According to r2SCAN meta-GGA, tetragonal MnZn<sub>6</sub>Al in P4/mmm has a minimum Zn–Zn interatomic distance of 2.69 Å, a closest Mn–Zn contact distance of 2.71 Å and a closest Zn–Al contact distance of 2.73 Å.